- wet-chemical oxidation of the Si-Si bond in the silicon model cluster SiH3-SiH3 by aqueous H2O2, 1 explicit waters beyond the reactants, c(etchant) = 1 mol/L, one-step oxidation: DLPNO-CCSD(T)/CBS//B3LYP-D4 plus ωB97M-V/SMD solvation (remark: this method missed its lab check) activation free energy at 25 °C (largest rise from the reactants or any earlier minimum) 145.1 kJ/mol, log10 of the per-bond transition state theory rate in s⁻¹ at 25 °C in 1 M etchant -12.6
- reaction of the F⁻ anion with the silicon nitride model compound Si(NH2)3-NH2 to break the Si–N bond under aqueous conditions, 1 additional explicit water molecule(s), etchant 1 mol/L, associative pathway: PBE0-D3(BJ)/SMD//B3LYP-D4 (remark: this method missed its lab check; with so few waters the barrier may be far off; ωB97M-V's Si-N barriers are far below those from measured etch rates) activation free energy at 25 °C (largest rise from the reactants or any earlier minimum) 64.4 kJ/mol, log10 of the per-bond transition state theory rate in s⁻¹ at 25 °C in 1 M etchant 1.5
- GeH(OH)2-GeH3 germanium cluster model with its Ge-Ge bond oxidized by H2O2 and HCl in aqueous solution, multi-step oxidation pathway, 3 extra explicit waters, 1 mol L⁻¹ pre-associated etchant: ωB97M-V/C-PCM//B3LYP-D4 (remark: this method missed its lab check; B3LYP-D4 and ωB97M-V disagree, so the saddle may be misplaced; probably too high, as this functional overestimates saddles with a long O-O bond; ωB97M-V's barriers for Ge and SiGe are far above those from measured etch rates) activation free energy at 25 °C (largest rise from the reactants or any earlier minimum) 140.4 kJ/mol, log10 of the pseudo-first-order Eyring rate constant per bond in s⁻¹ at 25 °C and 1 mol/L preassociated etchant -11.8
- Si-Si bond of SiF-Si at a corner of an H-terminated ten-atom silicon cluster (a (111) surface model), oxidized by H2O2 in the presence of HF in water, multi-step oxidation pathway, 3 extra explicit waters, 1 mol L⁻¹ pre-associated etchant: ωB97M-V/SMD//B3LYP-D4 (remark: this method missed its lab check) activation free energy at 25 °C (largest rise from the reactants or any earlier minimum) 84.8 kJ/mol, log10 of the pseudo-first-order Eyring rate constant per bond in s⁻¹ at 25 °C and 1 mol/L preassociated etchant -2.1
- Ti-O bond breaking by H2SO4(aq) in TiO2 modeled as a Ti(OH)3-OTi(OH)3 cluster, 3 additional explicit water molecules, 1 M preassociated etchant, incoming ligand binds to the metal first: ωB97M-V/C-PCM//B3LYP-D4 (remark: this method missed its lab check; the metal has fewer neighbors than in many solids, so may react far more easily than its film; the metal may hold too few waters; ωB97M-V's barriers on metals are below measured ones; forms with a further bridge, which can be much lower, were left out) activation free energy at 25 °C (largest rise from the reactants or any earlier minimum) 39.7 kJ/mol, log10 of the pseudo-first-order Eyring rate constant per bond in s⁻¹ at 25 °C and 1 mol/L preassociated etchant 5.8
- Si–N bond cleavage by HF at SiF2-NH in the SiF2NH(SiH2NH) ring (silicon nitride cluster model) in aqueous solution, associative pathway, second alternative to the lowest one located, 3 additional explicit waters, etchant concentration 1 mol/L: PBE0-D3(BJ)/SMD//B3LYP-D4 (remark: this method missed its lab check; ωB97M-V's Si-N barriers are far below those from measured etch rates) activation free energy at 25 °C (largest rise from the reactants or any earlier minimum) 56.7 kJ/mol
- aqueous H2O2 oxidation of the Si-C bond in a Si(OH)F2-CH3 cluster representing low-k SiCOH, explicit solvation by 3 extra waters, 1 molar etchant, oxidation in more than one elementary step: r2SCAN-D4/SMD//B3LYP-D4 (remark: this method missed its lab check) activation free energy at 25 °C (largest rise from the reactants or any earlier minimum) 87.9 kJ/mol, log10 of the per-bond transition state theory rate in s⁻¹ at 25 °C in 1 M etchant -2.6
- aqueous cleavage of the Si-H bond of Si-H at a corner of a ten-atom cage cut from silicon and capped with H, as on a (111) face (a cluster model of silicon) by water (helped by H3PO4), with 3 extra explicit water molecules and 1 M etchant, via a direct route with no adduct, other than the lowest route identified: LC-ωPBE-D3(BJ)/SMD//B3LYP-D4 (remark: this method missed its lab check) activation free energy at 25 °C (largest rise from the reactants or any earlier minimum) 166.4 kJ/mol
- aqueous reaction of H3PO4 plus H3O⁺ with B(OH)F-OSi(OH)3 (a cluster representing borosilicate glass) that breaks the B-O bond, 3 extra explicit H2O, [preassociated etchant] = 1 M, associative mechanism: LC-ωPBE-D3(BJ)/SMD//B3LYP-D4 (remark: this method missed its lab check) activation free energy at 25 °C (largest rise from the reactants or any earlier minimum) 54.7 kJ/mol, log10 of the pseudo-first-order Eyring rate constant per bond in s⁻¹ at 25 °C and 1 mol/L preassociated etchant 3.2
- Si-O bond breaking by H3PO4(aq) in SiGe modeled as a SiH(GeH3)2-OH cluster, direct mechanism with no adduct intermediate, 3 additional explicit waters, etchant concentration 1 mol/L: r2SCAN-D4/SMD//B3LYP-D4 (remark: this method missed its lab check) activation free energy at 25 °C (largest rise from the reactants or any earlier minimum) 56.3 kJ/mol, log10 of the per-bond transition state theory rate in s⁻¹ at 25 °C in 1 M etchant 2.9
- aqueous Si-C bond scission in Si(OH)F2-CH3 (low-k OSG cluster model) by 2 HF, +3 explicit H2O, [etchant] = 1 mol/L, preassociated, alternative path 2 (not the lowest), associative: LC-ωPBE-D3(BJ)/SMD//B3LYP-D4 (remark: this method missed its lab check) activation free energy at 25 °C (largest rise from the reactants or any earlier minimum) 151.2 kJ/mol